Calculated properties

Formula	Case	Functional	Remark	Result
gas-phase reaction BH2(OH) → BH2 + OH	-	a collision-limit estimate on r2SCAN-D4//PBE0-D3(BJ)	not checked against measurements	maximum possible log10 k∞ at 200 °C, k∞ in s⁻¹ -49.7; maximum possible log10 k∞ at 300 °C, k∞ in s⁻¹ -37.9; maximum possible log10 k∞ at 400 °C, k∞ in s⁻¹ -29.6
Fd-3m Ge_(1−x)Te_x with x = 1.56% (6.8×10²⁰ substitutional Te atoms per cm³)	neutral impurities periodically arranged on sites of -43m symmetry, cell dimensions from r2SCAN for the undoped crystal	r²SCAN	not checked against measurements	average distance from Te to its nearest neighbors 2.726 Å; distance of Te from the ideal lattice position 0.00 Å; mean radius R1 of the replaced atom's first coordination shell in the dopant-free host 2.458 Å